DFT results

With DFT-r2SCAN, we obtain for Y3Ir2Zn (space group P4/mmm) an ε2^inter(0.5 eV) of 55, an ε2^inter(0.75 eV) of 30, an ε2^inter(1 eV) of 22, an ε2^inter(1.25 eV) of 32, an ε2^inter(1.5 eV) of 24 and an ε2^inter(2 eV) of 11. With DFT-r2SCAN, we obtain for V₂Co₃Rh₃ (space group Pmmm) a saturation magnetisation μ_0M_s of 0.39 T and a Fermi-level spin polarization of -75 %. Calculations on SrAuSi (space group P6̄m2) with DFT-r2SCAN yield a stiffness matrix element C11 of 133 GPa, a stiffness matrix element C12 of 61.9 GPa, a stiffness matrix element C13 of 44.7 GPa, a stiffness matrix element C33 of 75.8 GPa and a stiffness matrix element C44 of 30.7 GPa. With DFT-r2SCAN, we obtain for Ca4N2Te (space group Cmcm) a hole effective mass along [100] of 0.70 m0, an effective mass of holes in the b direction of 3.7 m0 and a hole effective mass along [001] of 4.7 m0. Calculations on AgBr₃ (space group R3̄m) with r²SCAN+rVV10 yield a formation energy per atom of -0.19 eV per atom. Calculations on Li₂NiPdCd₂In₂ (space group P4̄m2) with DFT-r2SCAN yield a lightness (L*) of 78, an a* (CIELAB colour) of 3, a color parameter b* of 1 and a C*ab of 3. With DFT-r2SCAN, we obtain for LaCrGa₅ (space group P4/mmm) a mean La Bader volume of 21.2 Å³, a mean Cr Bader volume of 13.5 Å³ and a mean Ga Bader volume of 21.2 Å³. With DFT-r2SCAN, we obtain for BiBO₃ (space group R3m) a hole effective mass mh* in the (001) plane of 1.1 m0 and a hole effective mass along [001] of 5.3 m0. With DFT-r2SCAN, we obtain for Zr₅Pd₄Zn (space group P4/mmm) a volume-normalized absorption cross section of a small nanosphere in water (400–700 nm) of 26 μm²/μm³ and a volume-normalized absorption cross section of a small nanosphere in water (700–1350 nm) of 4.8 μm²/μm³. With DFT-r2SCAN, we obtain for Pd₅Ag₂Au₅ (space group C2/m) a Fermi-level DOS including spin-orbit effects of 0.41 per eV per atom. With DFT-r2SCAN, we obtain for Rb₃PaF₈ (space group I4/mmm) a number of electrons in occupied 2p states per F atom of 5.5 and a band center ε_2p − E_VBM of occupied F states of -1.12 eV. Calculations on TiNb2Mo5 (space group I4/mmm) with DFT-r2SCAN yield a shear modulus of 74.2 GPa, a Young's modulus E of 201 GPa, a Poisson's ratio ν of 0.35, a density ρ of 9.19 g/cm³, a bulk modulus of 228 GPa and a universal anisotropy of 0.80. Calculations on C16H24Br2O8 (space group P-1) with r²SCAN+rVV10 yield a stiffness matrix element C11 of 18.7 GPa, a stiffness matrix element C12 of 10.8 GPa, a stiffness matrix element C13 of 10.6 GPa, a stiffness matrix element C22 of 22.4 GPa, a stiffness matrix element C23 of 8.4 GPa and a stiffness matrix element C33 of 27.0 GPa. Calculations on A-site-ordered perovskite YMn₃Al₄O₁₂ with r²SCAN+U yield a distance to the convex hull of 3 meV per atom and a density ρ of 4.98 g/cm³. Calculations on Y₃Ni₇Al₂ (space group R3̄m) with DFT-r2SCAN yield a resistivity–mean free path product along the worst axis of 20.4 ×10⁻¹⁶ Ω m². With DFT-r2SCAN, we obtain for Ti2Pt8Si (space group Immm) a DOS(EF) of 0.23 per eV per atom. Calculations on ScCoAl2 (space group Cmcm) with DFT-r2SCAN yield a volume-normalized absorption cross section of a small nanosphere in water (400–700 nm) of 17 μm²/μm³ and a volume-normalized absorption cross section of a small nanosphere in water (700–1350 nm) of 5.8 μm²/μm³. Calculations on IrGa₃ (space group Imm2) with DFT-r2SCAN yield a mean atomic volume of 16.1 Å3/atom. With DFT-r2SCAN, we obtain for LaNiSb (space group P6₃/mmc) a B0 of 88 GPa. With DFT-r2SCAN, we obtain for ZrCu₃ (space group Fm3̄m) a DOS(EF) of 0.68 per eV per atom. With r²SCAN+rVV10, we obtain for C₃₈H₂₀N₄O₂ (space group P1̄) an electron effective mass m* of 5.50 m0. With DFT-r2SCAN, we obtain for Sr₂Mg₃GaSn₄ (space group P4̄m2) an unscreened Drude plasma frequency ħω_p of 4.39 eV, a smallest eigenvalue of the unscreened plasma frequency tensor of 0.55 eV, a lowest plasmon excitation energy of 11.80 eV, a solar absorptance of an opaque sample of 43 %, a T_lum (film thickness 10 nm) of 21 % and a spectral extent of optical hyperbolicity of 0.73 eV. Calculations on Ti₂MoZn (space group P4/mmm) with DFT-r2SCAN yield an intraband plasma frequency of 4.50 eV, a vF,rms of 3.59 ×10⁵ m/s, an interconnect figure of merit ρλ of 9.36 ×10⁻¹⁶ Ω m², a minimum plasma frequency of 3.89 eV, a largest principal plasma frequency of 4.77 eV and a ρλ along the most favorable axis of 8.39 ×10⁻¹⁶ Ω m². With DFT-r2SCAN, we obtain for Sr8InAl2 (space group Immm) a number of electrons in occupied 5s states per In atom of 1.6, a mean energy of the filled indium 5s states measured from the Fermi level of -4.99 eV, a number of electrons in occupied 5p states per In atom of 3.8, a mean energy of the filled indium 5p states measured from the Fermi level of -0.93 eV, a number of electrons in occupied 3p states per Al atom of 3.7 and a mean energy of the filled aluminum 3p states measured from the Fermi level of -0.95 eV.